Calculated properties

formula	case	theory	remark	log10 of the reaction probability per collision (400 °C)
bare TiN(100) slab	reaction [C3H4F3S]* + MoCl5 → Cl* + [C3H4F3S]MoCl4 at a full inhibitor layer of CF3C2H4SH (bound by CF3C2H4SH → C3H4SF3* + ½ H2; 5.6 per nm²), less one molecule per cell,, 1.78 nm² surface unit cell, gas-phase pressure of 10 Pa	transition-state theory on optB88-vdW//r²SCAN+rVV10	not checked against measurements; from a constrained structure, not a true saddle; the top may be a constrained point on the way into the layer; with estimated vibrations	-12.6